Computed values

With DFT (r2SCAN), we obtain for La₄Pt₃Te [P6₃/mmc] a mean net atomic charge of La from Bader analysis of 1.57 e, a mean net atomic charge of Pt from Bader analysis of -1.67 e and a mean net atomic charge of Te from Bader analysis of -1.27 e.
With DFT (r2SCAN), we obtain for Ba₂Ir₃PtSb₄ [P4̄m2] a mean net atomic charge of Ba from Bader analysis of 1.29 e, a mean net atomic charge of Ir from Bader analysis of -1.04 e, a mean net atomic charge of Pt from Bader analysis of -0.83 e and a mean net atomic charge of Sb from Bader analysis of 0.34 e.
With DFT (r2SCAN), we obtain for Mg₂TiPd₃ [P4/mmm] a mean net atomic charge of Mg from Bader analysis of 1.58 e, a mean net atomic charge of Ti from Bader analysis of 1.51 e and a mean net atomic charge of Pd from Bader analysis of -1.56 e.
Calculations on C₁₃H₁₁BrF₃NO₄ [P1̄] with r²SCAN+rVV10 yield a mean net atomic charge of C from Bader analysis of 0.51 e, a mean net atomic charge of H from Bader analysis of 0.12 e, a mean net atomic charge of O from Bader analysis of -1.17 e, a mean net atomic charge of N from Bader analysis of -1.24 e, a mean net atomic charge of Br from Bader analysis of -0.03 e and a mean net atomic charge of F from Bader analysis of -0.68 e.
Calculations on MgIn₂Bi [P4/mmm] with r²SCAN+rVV10 yield a mean net atomic charge of Mg from Bader analysis of 1.43 e, a mean net atomic charge of In from Bader analysis of -0.13 e and a mean net atomic charge of Bi from Bader analysis of -1.16 e.
With DFT (r2SCAN), we obtain for Mg₄InSn₄ [I4/m] a mean net atomic charge of Mg from Bader analysis of 1.44 e, a mean net atomic charge of In from Bader analysis of -1.32 e and a mean net atomic charge of Sn from Bader analysis of -1.11 e.
With DFT (r2SCAN), we obtain for Sr₃Ga₃Ge₂ [Cmcm] a mean net atomic charge of Sr from Bader analysis of 1.35 e, a mean net atomic charge of Ga from Bader analysis of -0.56 e and a mean net atomic charge of Ge from Bader analysis of -1.17 e.
With DFT (r2SCAN), we obtain for SrPt₁₂B₆ [R3̄m] a mean net atomic charge of Sr from Bader analysis of 1.59 e, a mean net atomic charge of Pt from Bader analysis of -0.35 e and a mean net atomic charge of B from Bader analysis of 0.44 e.